HCOOH(a) → COOH(a) + H(a) on Ru(0001) precovered with 0.6 p-cymene/nm², 1.59 nm² cell, cymene: p-cymene by rev-vdW-DF2 (remark: this method missed its lab check on clean surfaces' barriers) -> E$_{TS}$ − E$_{IS}$, with the adsorbed reactant as initial state 0.26 eV, E$_a$,rev (from separately adsorbed products) 1.11 eV
nitrogen vacancy with an added hydrogen atom near the interface of Al$_2$SiO$_5$ deposited on GaN(0001), 1.5 Å deep in GaN, interface 1, Ga-face (0001) GaN/Al$_2$SiO$_5$ by r2SCAN (remark: one site in one model; one charge is only metastable; the passivant doesn't stay bonded at the defect; includes a wider rearrangement of the stack; its depth differs with its charge; the same calculation in HSE06 missed its lab check) -> +2/+1 CTL relative to the GaN VBM 2.96 eV, 0/-1 CTL relative to the GaN VBM 2.95 eV
SiMe3(NMe2) adsorbed on bare tetragonal W2N(001), of the β-Mo2N type, 0.68 intact molecules per nm² by vdW-DF2 (remark: the same calculation in r2SCAN+rVV10 missed its lab check; the surface is metastable, as it has a lower form; at best metastable, as a reacted form is lower in r2SCAN+rVV10) -> adsorption energy, negative when adsorption is favourable -1.00 eV
the reaction MoH2Cp2* → MoH2(cyclo[CCHCHCHCH])(Cp)* + H* on Mo(321) precovered with 10.8 NH per nm², 1.67 nm² cell by RPBE//rev-vdW-DF2 -> transition-state energy referenced to the vapor-phase reactant 3.19 eV
Hf$_{0.5}$Zr$_{0.5}$O$_2$:Ba (Pca2₁, 6.25% cation-site substitution, 3.12% of O sites vacant for charge balance), biaxially strained (0%) (001) film, single Hf$_{15}$Zr$_{15}$Ba$_2$O$_{62}$ SQS, coherent polarization reversal, O-crossing path through Pbcm (cation planes traversed) by r²SCAN+rVV10 (remark: this method missed its lab check; real films switch at far lower fields) -> intrinsic coercive field from the maximum slope of the switching path, forward 16.5 MV/cm, intrinsic coercive field from max. dE/dP along the path, backward switching 16.8 MV/cm
α-cristobalite SiO$_2$(101) with 4.9 × 10¹⁴ NH$_2$ cm⁻², etch step (*O)3Si(NH2) + HCl(g) → (*O)3SiCl + NH3(g) (HCl replacing NH2), 1.63 nm² slab model by transition-state theory on HSE06-D3(BJ)//r²SCAN+rVV10 (remark: r2SCAN+rVV10 missed its lab check on barriers; a higher saddle may lie on the way; a lower path may exist; the saddle covers only a later part of the step; the surface is metastable, as it has a lower form) -> log10 of the reaction rate per free site in s⁻¹ from the gas phase at 1 Torr and 250 °C -3.2, log10 of the reaction rate per free site in s⁻¹ from the gas phase at 1 Torr and 600 °C -0.8
cubic RuSi in Pm$\bar{3}$m, #221, Ca atom occupying a Si lattice site by PBEsol on r²SCAN geometries (remark: not checked against measurements; may not be converged with the cell's size) -> Ca impurity formation energy, referenced to bulk Ca and bulk Si 1.47 eV
hydroxylated m-HfO$_2$($\bar{1}$11) (2.3 terminal OH nm⁻², 2.3 bridging OH nm⁻²), reaction O-H* + Si3H8 → O-SiH2(SiH3)* + SiH4 (first ligand exchange), lateral cell size 1.31 nm² by HSE06-D3(BJ)//r²SCAN+rVV10 (remark: r2SCAN+rVV10 missed its lab check on barriers) -> transition-state energy above the adsorbed reactants 0.87 eV, TS energy relative to isolated reactants -0.18 eV, reverse barrier from the adsorbed products 1.77 eV, overall E$_a$ (max. rise from any state to a later state, incl. desorption) 0.87 eV
gaseous Si2H5Cl, name: chlorodisilane by G0W0@ωB97X-D3(BJ)//ωB97X-D3(BJ) -> ionisation energy of occupied level 7, counted from the highest, degenerate levels grouped 13.8 eV, ionisation energy of occupied level 8, counted from the highest, degenerate levels grouped 17.3 eV, ionisation energy of occupied level 9, counted from the highest, degenerate levels grouped 18.9 eV
an O vacancy near the interface of GeO2 on Ge(001), 2.7 Å into the amorphous GeO2 from interface 1, at a site bonded to 2 Ge by HSE06 (remark: one site in one model; a metastable level; includes a wider rearrangement of the stack; the carrier is trapped on other atoms nearby; its rebonding leaves an atom further out short of a bond; not converged with the cell's size; a charge may be bound only by the small cell; this method missed its lab check) -> trap energy E$_T$ − E$_V$ for the -1/-2 transition, referenced to the Ge valence band 0.25 eV, E$_C$ − E$_t$ (-1/-2, Ge) 0.41 eV, ε(-1/-2) − E$_{VBM}$, a-GeO$_2$ 3.72 eV, E$_c$ − E(-1/-2), amorphous GeO$_2$ 1.46 eV
reaction Cu(acac)2* → Cu(acac)* + acac* on Al/Cu-terminated θ-CuAl2(101), acac: acetylacetonate by harmonic transition-state theory on optB88-vdW//rev-vdW-DF2 (remark: the same calculation in rev-vdW-DF2 missed its lab check on barriers; it probably has a faster way to split; no saddle was found on the path; further bonds break past the saddle) -> 200 °C forward rate constant, log10(k/s⁻¹) 13.0, 300 °C forward rate constant, log10(k/s⁻¹) 13.1, 400 °C forward rate constant, log10(k/s⁻¹) 13.1, log10 of the reverse rate coefficient in s⁻¹ per surface site at 300 °C, for unit coverages of the reacting species 9.9, log10 of the probability of reaction per surface impingement from the gas at 300 °C 0.0
reaction Al(N(CH3)2)(CH3)2* → Al(N(CH3)2)(CH3)* + CH3* on Al-terminated D023-ZrAl3(110) by harmonic transition-state theory on optB88-vdW//rev-vdW-DF2 (remark: the same calculation in rev-vdW-DF2 missed its lab check on barriers; no saddle, as the path falls straight to the products) -> 200 °C forward rate constant, log10(k/s⁻¹) 13.0, 300 °C forward rate constant, log10(k/s⁻¹) 13.1, 400 °C forward rate constant, log10(k/s⁻¹) 13.1, log10 of the reverse rate coefficient in s⁻¹ per surface site at 300 °C, for unit coverages of the reacting species 10.2, log10 of the probability of reaction per surface impingement from the gas at 300 °C 0.0